First-principles data

## CH7N7O4 [Pc], -3% isotropic strain within the (001) plane
r2SCAN+D4 results
remark: doubtful
harmonic mean of the directional hole effective masses: 3.971 m_0

## Rn [Fm-3m]
PBEsol results
harmonic mean of the directional hole effective masses: 1.554 m_0

## Pb2ZrSnO6 [Pmm2], +1% biaxial strain in the (001) plane
WC results
remark: doubtful
harmonic mean of the directional hole effective masses: 1.748 m_0

## Y2PdZnO6 [R-3]
SCAN+rVV10 results
harmonic mean of the directional hole effective masses: 1.775 m_0

## Sr3Al3Ge2NbO14 [P321]
PBEsol results
remark: doubtful
harmonic mean of the directional hole effective masses: 2.931 m_0

## AgZnPS2O2 [C2]
r2SCAN results
harmonic mean of the directional hole effective masses: 0.916 m_0

## Bi2GaS4I [C2/m]
r2SCAN results
remark: doubtful
harmonic mean of the directional hole effective masses: 1.001 m_0

## Cs2SiCl5Br [I4mm]
r2SCAN results
harmonic mean of the directional hole effective masses: 1.642 m_0
polycrystalline shear modulus in the Voigt-Reuss-Hill approximation: 6.57 GPa
isotropic Young's modulus in the Voigt–Reuss–Hill (VRH) scheme: 16.71 GPa
elastic constant C11: 22.87 GPa
elastic constant C12: 6.21 GPa